Calculations on holes in BaPtSi (P213) with r2SCAN + spin-orbit coupling (remark: The undoped crystal's own electrons and holes change the coefficient by 10 μV/K or more up to 10²¹ per cm³ at 300 K, up to 10²¹ at 600 K and up to 10²¹ at 900 K, and the second set's often at heavier doping and lower temperature too. Those values hang on the overlap, and on giving electrons and holes the same relaxation time. HSE06 gives these bands no gap) yield a maximum PF/τ at 300 K of 0.23 ×10¹⁰ W/(m K² s), a maximum PF/τ at 600 K of 1.5 ×10¹⁰ W/(m K² s) and a maximum PF/τ at 900 K of 3.8 ×10¹⁰ W/(m K² s).